Calculated properties

FeS2I (C2/m, monoclinic), biaxially strained by +1.5% in the (001) plane by DFT-PBEsol => longest distance from Fe to its first shell of neighbours 2.276 Å, strain normal to the (001) plane -0.872 %
Co3Ag2Cu2 (Cm, monoclinic), P = 15 GPa by DFT-PBEsol => longest distance from Cu to its first shell of neighbours 3.351 Å, change in volume -7.480 %
InAl3As3P (Amm2, orthorhombic), applied [100]–[001] shear of +3% by DFT-r2SCAN => onset of strong absorption (10 per μm) 2.825 eV, reflectance at 589 nm 29.96 %, refractive index at 589 nm 3.418, extinction coefficient at 589 nm 0.063, refractive index at 193 nm 1.461, extinction coefficient at 193 nm 2.661
Pb5Se5S (C2/m, monoclinic) by DFT-r2SCAN => formation energy -0.50 eV/atom